BiRhSe (#198), vacant Rh site
functional: r2SCAN with HSE06 band edges
remark: further charges may be stable
(0/1−) defect level above the top of the valence band: 0.34 eV
(0/1−) defect level below the bottom of the conduction band: 0.37 eV
(1−/2−) defect level above the top of the valence band: 0.47 eV
(1−/2−) defect level below the bottom of the conduction band: 0.23 eV